Calculated properties

Task: estimate the HSE06 on r2SCAN geometries result for an O atom (bonded to 1 In and 2 Ga; 3.05 Å from the defect) at an O vacancy holding one H (charge -1; as H on metal; the missing O was bonded to 1 In, 1 Ga and 1 Zn; nearest metals In at 1.7 Å, Ga at 1.8 Å, Zn at 2.1 Å, Zn at 2.8 Å and Ga at 3.1 Å) in melt-quenched amorphous InGaZnO₄ (quench rate 3 K/ps) (remark: such values missed their lab check; a learned potential made the glass; metals trap two of the electrons, and in HSE06 such forms are almost never as stable as charge +1).
Answer: C_Q (e²qQ/h) of ¹⁷O 5.09 MHz

Q: What does r2SCAN+rVV10//rev-vdW-DF2 give for CCCO adsorbed on Cu(111) (remark: the same calculation in rev-vdW-DF2 missed its lab check)?
A: The energy of formation from CH₄(g), H₂O(g) and H₂(g) is 6.95 eV.

Task: estimate the RPBE-D3//r2SCAN+rVV10 result for tBuCOOH adsorbed on amorphous SiO2 with 4.1 Si-CH3 per nm² (coverage 0.69 per nm², intact) (remark: not checked against measurements; one small patch, and a learned potential made the glass; at best metastable, as a reacted form is lower in r2SCAN+rVV10).
Answer: adsorption energy, defined as E(adsorbate/surface) − E(surface) − E(free adsorbate) -0.55 eV

Task: estimate the rev-vdW-DF2 result for the reaction Ru(acac)3* + O* → Ru(CH3C(O)CHC(CH2)O)(acac)2* + OH* on Ru(0001) precovered with 5.0 O per nm² (1.59 nm² cell, acac: acetylacetonate) (remark: this method missed its lab check on clean surfaces' barriers; the clean surface's cell may differ in width).
Answer: E_TS(covered) − E_TS(clean), both relative to the gas phase 1.02 eV

Task: estimate the r2SCAN result for a Ga atom (bonded to 4 O; 3.06 Å from the defect) (the higher in coupling of 2 such) at interstitial H (charge +1; as a hydroxyl; nearest metals Ga at 2.4 Å, Ga at 2.4 Å, Zn at 2.4 Å, Ga at 2.7 Å and Zn at 2.8 Å) in amorphous oxide with a metal composition of In:Ga:Zn = 1:2:1 (remark: such values missed their lab check; a learned potential made the glass).
Answer: C_Q(⁷¹Ga) 22.7 MHz and quadrupolar asymmetry parameter η_Q 0.36

Task: estimate the harmonic transition-state theory on r2SCAN+rVV10//rev-vdW-DF2 result for the decomposition of adsorbed Ru(CH₃C(CH₂)CH₃)Cl₃ into adsorbed RuCl₃ and adsorbed CH₃C(CH₂)CH₃ on the Al-terminated (100) surface of RuAl (remark: the same calculation in rev-vdW-DF2 missed its lab check on barriers; a bond is so stretched that an adsorbate may be little more than its pieces; only an estimate, as no saddle converged).
Answer: log10 of the backward rate constant in site⁻¹ s⁻¹ at 300 °C and unit coverages 11.7

Task: estimate the LAK on r2SCAN geometries result for an O atom (bonded to 3 In and 1 Zn at 2.02 to 2.28 Å) in amorphous oxide with a metal composition of In:Ga:Zn = 3:1:1 (defect-free, quenched sample 3) (remark: such values missed their lab check; a learned potential made the glass).
Answer: C_Q (e²qQ/h) of ¹⁷O -1.93 MHz

Task: estimate the DLPNO-CCSD(T)/CBS//B3LYP-D4 plus ωB97M-V/SMD solvation result for Ga–P bond cleavage in Ga(OH)₂(H₂O)-PH₂ (a cluster model of GaP) by HBr in aqueous solution (3 further explicit waters, etchant at 1 mol/L, its parts already together, a path on which the metal first binds the new group) (remark: this method missed its lab check; includes the metal's uptake of water; the metal may hold too few waters).
Answer: G_rel of the reactant complex (RC) at 25 °C, with the infinitely separated reactants set to zero -26.6 kJ/mol, free energy of the Ga–Br bond-forming transition state TS1 relative to the isolated reactants at 25 °C -7.8 kJ/mol, free energy of intermediate 1 (bond not yet cleaved, new ligand other than water bound to the metal) at 25 °C with respect to the separated reactants -49.1 kJ/mol, ΔG(separated reactants → TS2) at 25 °C with 3 H transfers in TS2 25.1 kJ/mol, G(INT2) − G(separated reactants) at 25 °C (bond intact, new non-aqua ligand on the metal) -21.0 kJ/mol and ΔG_PC relative to isolated reactants (T = 25 °C) -44.4 kJ/mol

Task: estimate the ωB97M(2)//PBE0-D3(BJ) result for the gas-phase reaction [B(NEtMe)3]2 → 2 B(NEtMe)3 (remark: not checked against measurements; a species has a lower, rearranged form; the dimer is a loose pair).
Answer: dissociation enthalpy ΔH at 298 K 25.9 kJ/mol

Q: What does r2SCAN+rVV10 give for an isolated slab with 8 metal-atom layers built from bulk ferroelectric Pca21 HfO₂ in the (011) orientation (polar axis c, with 1 HCl taken up on each face per 37 Å² cell) (remark: not checked against measurements; it may have no barrier to the lower form; only metastable)?
A: The d_7,8 (cation layers numbered from the P+ surface) is 1.581 Å.

Q: What does ωB97X-D3(BJ) give for gaseous VOBr3⁻ (doublet, anion of: tribromooxovanadium)?
A: The V partial atomic charge (Hirshfeld) is 0.27 e, the O partial atomic charge (Hirshfeld) is -0.33 e, the Hirshfeld charge on each Br atom is -0.32 e, the net Hirshfeld spin population at the V site is 0.97, the net Hirshfeld spin population at the O site is -0.09 and the Hirshfeld spin population on each Br atom is 0.05.

Q: What does HSE06 give for oxygen vacancy (V_O) in a-Ga₂O₃ (mean over samples, Fermi level at the conduction band minimum, against ½O2) (remark: a learned potential made the glass; not checked against measurements)?
A: The ΔE_f(min) + ΔE_m(long-range) for charge state +2 is 5.22 eV.

Q: What does r2SCAN give for polar orthorhombic (Pca21) Hf0.5Zr0.5O2 with N on 1.56% of the anion sites and F on 1.56% of the anion sites (stress-free, one quasi-random Hf16Zr16O62NF cell, single domain, axis 1 the long one and 3 along the polarization as counted from fluorite) (remark: not checked against measurements)?
A: The elastic constant C11 is 374 GPa, the elastic constant C22 is 401 GPa, the elastic constant C33 is 399 GPa, the elastic constant C23 is 131 GPa, the elastic constant C13 is 108 GPa and the elastic constant C12 is 142 GPa.

Task: estimate the r2SCAN+rVV10 result for the reaction [C5H7O2]* + HfCp(OMe)3 → OMe* + [C5H7O2]Hf(C5H5)(OMe)2* (HfCp(OMe)3 = (cyclopentadienyl)trimethoxohafnium) at a full inhibitor layer of acetylacetone (enol) (bound by Hacac → C5H7O2* + ½ H2; 2.7 per nm²) on bare W(110) (1.48 nm² cell) (remark: not checked against measurements).
Answer: transition-state energy relative to the separated reactants 1.57 eV, activation barrier relative to the adsorbed state 2.23 eV and reaction energy with the products still adsorbed, referenced to the separated reactants 0.59 eV

Q: What does HSE06 (partly with r2SCAN force constants) + T-matrix and Boltzmann transport give for H at an interstitial site (Hᵢ) in β-Si₃N₄ (charge +1, no free-carrier scattering, 1e20 defects/cm³) (remark: the same calculation in r2SCAN missed its lab check on dopants that give free carriers; the defect's scattering is probably a little low; this method makes the pure crystal's conductivity far too high)?
A: The phonon thermal conductivity normal to the c-axis at room temperature is 127 W/mK and the κ_ph(300 K) along c is 276 W/mK.

Q: What does rev-vdW-DF2 give for CH3NCH2 adsorbed on Si/Ti-terminated Ti5Si3(0001) (remark: the program warned about an electronic state)?
A: The smallest bond length between C of the adsorbate and Si of the surface is 2.08 Å, the smallest bond length between C of the adsorbate and Ti of the surface is 2.19 Å, the smallest bond length between H of the adsorbate and Ti of the surface is 2.04 Å, the smallest bond length between N of the adsorbate and Ti of the surface is 2.10 Å, the longest C-H bond length in the adsorbate is 1.16 Å and the longest C-N bond length in the adsorbate is 1.47 Å.

Task: estimate the r2SCAN result for a Zn atom (bonded to 4 O; to 5 O without the defect; 3.81 Å from the defect) at an O vacancy holding one H (charge +1; as H on metal; the missing O was bonded to 1 In and 3 Zn; nearest metals Zn at 1.7 Å, In at 2.2 Å, Zn at 2.4 Å, Zn at 2.5 Å and In at 3.3 Å) in amorphous In-Zn oxide (In:Zn = 1:1) (remark: such values missed their lab check; a learned potential made the glass).
Answer: zinc-67 quadrupolar coupling C_Q 19.6 MHz and quadrupolar asymmetry parameter η_Q 0.71

Q: What does ωB97M-V//ωB97X-D3(BJ) give for the gas-phase dissociation Ta(NEt)H3 → TaH3 + NEt (remark: not checked against measurements)?
A: The BDE(0 K) is 6.44 eV.

Q: What does rev-vdW-DF2 give for SiCl₃OCH(CH₂N(CH₃)₂)(CH₃)* → SiCl₂OCH(CH₂N(CH₃)₂)(CH₃)* + Cl* on the Ni-terminated δ-Ni₂Si(100) surface (b < a < c) (remark: it probably has a faster way to split; DFT didn't follow the whole path)?
A: The stretched Si-Cl bond length in the TS geometry (bond breaking) is 2.52 Å, the magnitude of the TS imaginary frequency with the slab atoms held fixed is 56 cm-1, the net adsorbate charge at the transition state from Bader analysis is -0.44 e and the change in forward activation energy on including zero-point energy is -0.02 eV.

Task: estimate the ωB97M-V//r2SCAN+rVV10 result for the reaction HfCl4 → HfCl3* + Cl* on hydroxylated monoclinic ZrO₂(1̄11) facet bearing 4.5 bridging OH groups per square nanometer (1.33 nm² cell) (remark: r2SCAN+rVV10 missed its lab check on barriers; an unconfirmed saddle; the saddle may be that of another motion).
Answer: transition-state energy relative to the separated reactants -2.31 eV

Task: estimate the r2SCAN result for cubic Si (110) in Fd3̄m (19.2 Å slab, with a stepped cut in a cell of 7.69 × 10.88 Å, on one of the slab's two faces, for the Si atom 1.29 Å below the outermost atom).
Answer: partial charge from Bader analysis 0.03 e and nearest-neighbor Si-Si distance 2.443 Å

Q: What does PBEsol ΔSCF on r2SCAN+rVV10 geometries give for a surface Al atom (bonded to F and 4 O, and to Br of the adsorbate; 1.8 Å below the adsorbate-free surface's top heavy atom) beside intact adsorbed HBr on a-Al₂O₃ (7.2 F/nm²) (coverage 0.90 per nm²) (remark: its lab check passed, but had no case like this; one small patch, and a learned potential made the glass; the surface is metastable, as it has a lower form; its calibration, in a metal, may not carry over; a bond of the surface opens)?
A: The aluminum 2p3/2 ionisation energy referred to the adsorbate-free surface's vacuum level after calibration against a single measured line is 81.51 eV.

Q: What does scalar-relativistic PBE0 give for an isolated neutral Y–Tc atom pair (lowest electronic state found, relative to the separate atoms) (remark: not checked against measurements)?
A: The interaction energy at a separation of 1.3 Å is 39.39 eV, the interaction energy at a separation of 1.4 Å is 22.27 eV, the interaction energy at a separation of 1.5 Å is 11.64 eV, the interaction energy at a separation of 1.6 Å is 5.235 eV, the interaction energy at a separation of 1.8 Å is -0.590 eV and the interaction energy at a separation of 2 Å is -2.306 eV.

Task: estimate the PBEsol at r2SCAN's lattice result for the N–O complex (N_O–O_N) in orthorhombic Si₂N₂O in Cmc2₁ (charge 0, C1 symmetry, local vibrational mode: the 2nd highest of 2, in a phonon gap) (remark: its lab check passed, but had no case like this; may lie within the host's longitudinal optical band).
Answer: harmonic frequency ω 792 cm-1

Q: What does r2SCAN+rVV10 give for monoclinic (P21/c) Hf0.5Zr0.5O2 with Ge on 9.38% of the cation sites (stress-free, one quasi-random Zr15Hf14Ge3O64 cell)?
A: The mean Ge charge state from Bader partitioning, positive for electron loss is 2.52 e, the mean Hf charge state from Bader partitioning, positive for electron loss is 2.72 e, the mean Zr charge state from Bader partitioning, positive for electron loss is 2.68 e and the mean O charge state from Bader partitioning, positive for electron loss is -1.34 e.

Task: estimate the rev-vdW-DF2//r2SCAN+rVV10 result for the ligand transfer F* + AlCl(CH3)2 → CH3* + AlFCl(CH3), which hands CH3 to the added Al atom (originally bonded to 5 F) on defective α-AlF₃(011̄2) surface with one AlF₃ added as an ad-unit (1.92 nm² cell) (remark: r2SCAN+rVV10 missed its lab check on barriers; a higher saddle may lie on the way; the barrier may be largely the molecule's release from another site).
Answer: E_a from the adsorbed state 1.81 eV, transition-state energy relative to the separated reactants -0.15 eV, barrier for the reverse step, starting from the adsorbed products 0.25 eV and effective barrier including desorption, defined as the largest rise from any state to a later state 1.81 eV

Task: estimate the HISS result for the Cl-for-O substitution in amorphous In-Ga oxide with 1 In to every 1 Ga (remark: a learned potential made the glass; not checked against measurements; the sites that gave a value needn't be typical).
Answer: standard deviation σ of the site-resolved reaction energies for filling oxygen vacancies of charge 0 from ½Cl₂ to give defects of charge +1 with the Fermi level at the bottom of the conduction band 0.64 eV

Task: estimate the HISS result for oxygen vacancy (V_O) in amorphous indium gallium zinc oxide with In:Ga:Zn = 2:1:1 (171-atom sample no. 4) (remark: a learned potential made the glass; not checked against measurements; the highest saddle's energy is only estimated; corrected for the glass's own relaxation).
Answer: percolation threshold energy for long-range hopping above the most stable site, charge state +2 1.16 eV

Q: What does rev-vdW-DF2 give for a single Hf-for-Al substitution in the terminating Al plane of Al₃Ti(110) (remark: this method missed its lab check on pure metals)?
A: The reaction energy ΔE for host + Hf(s) → Hf-substituted host + Al(s) is 1.32 eV and the ΔE_seg (this site minus the equivalent site at 5.4 Å depth) is 0.18 eV.

Q: What does scalar-relativistic r2SCAN give for an isolated neutral S–Tc atom pair (lowest electronic state found)?
A: The energy difference ΔE between the second-lowest and lowest electronic configurations found at a separation of 0.25 Å is 0.70 eV, the energy difference ΔE between the second-lowest and lowest electronic configurations found at a separation of 0.3 Å is 0.44 eV, the energy difference ΔE between the second-lowest and lowest electronic configurations found at a separation of 0.35 Å is 0.98 eV, the energy difference ΔE between the second-lowest and lowest electronic configurations found at a separation of 0.4 Å is 0.31 eV, the energy difference ΔE between the second-lowest and lowest electronic configurations found at a separation of 0.45 Å is 0.37 eV and the energy difference ΔE between the second-lowest and lowest electronic configurations found at a separation of 0.5 Å is 0.89 eV.

Q: What does ωB97M-V//PBE0-D3(BJ) give for the gas-phase reaction Zr(OtBu)4 + HF → ZrF(OtBu)3 + tBuOH (remark: not checked against measurements; the saddle lies below the separated products; the reactants first form a complex; the barrier from the reactants' complex may be much higher)?
A: The enthalpy of activation at 298 K (one step, relative to separated reactants) is -49.0 kJ/mol, the activation Gibbs energy ΔG‡ at 298 K and 1 bar for a single step, with separated reactants as the zero of energy is 5 kJ/mol, the activation Gibbs energy ΔG‡ at 500 K and 1 bar for a single step, with separated reactants as the zero of energy is 43 kJ/mol and the activation Gibbs energy ΔG‡ at 700 K and 1 bar for a single step, with separated reactants as the zero of energy is 81 kJ/mol.

Q: What does binary-encounter-Bethe (BEB) theory on Hartree-Fock orbitals with an ωB97M-V threshold give for gaseous OH (name: hydroxyl radical) (remark: not checked against measurements)?
A: The total electron-impact ionization cross section at 200 eV is 1.61 Å², the total electron-impact ionization cross section at 500 eV is 1.03 Å² and the total electron-impact ionization cross section at 1000 eV is 0.643 Å².